Computed values

crystal; system; functional; remark; reaction barrier [eV]; activation barrier for the reverse reaction, starting from the adsorbed products [eV]
α-cristobalite SiO2(101) surface with 4.9 single silanol groups/nm²; "reaction O-H* + O-AlMe2* → (O)2AlMe* + CH4 (later ligand exchange; following O-H* + AlMe3 → O-AlMe2* + CH4; the grafted Al is bonded to one O and one OH of the surface), A_cell = 1.63 nm²"; r2SCAN+rVV10; this method missed its lab check on barriers; 0.58; 1.48